| formula | space group | system | method | e²Qq/h of ¹¹⁵In [MHz] | quadrupolar asymmetry parameter η$_Q$ | net spin within the atom's Voronoi cell [electrons] | N$_s$↑ − N$_s$↓ in the atom's PAW sphere [electrons] | p-orbital spin population in the atom's PAW sphere [electrons] | d-projected spin magnetization within the atom's PAW sphere [electrons] |
|---|---|---|---|---|---|---|---|---|---|
| bixbyite In2O3 | Ia-3 | Hf on In's site next to Mg on In's site, charge +1, spin 1/2, on the In site with 6 O at a mean 2.18 Å and the In site with 6 O at a mean 2.19 Å, about C1 symmetry, nucleus: In with 6 O at 2.12 to 2.32 Å, 4.82 Å from the atom with the most spin | hybrid DFT (HSE06) | -93.0 | 0.76 | 0.000 | -0.002 | -0.001 | 0.002 |